Computed values

With DFT-r2SCAN, we obtain for a Ga atom (bonded to 5 O; 3.99 Å from the defect) at interstitial H (charge -1; as H on metal; nearest metals Ga at 1.7 Å, Zn at 1.7 Å, Ga at 3.0 Å, Ga at 3.1 Å and Ga at 3.2 Å) in amorphous Ga-Zn oxide (Ga:Zn = 5:1) (remark: not checked against measurements; a learned potential made the glass; usually not the lowest form at this charge; includes a lasting rearrangement of the glass; without the cell's charged background, about 0.2 eV higher per unit of positive charge; with the core hole its sign may differ) a Ga 1s binding energy shift in the initial-state approximation, relative to the Ga mean in the pristine film of 0.30 eV and a ΔE$_B$(Ga 1s, initial state) with respect to the same site in the defect-free cell of 0.04 eV.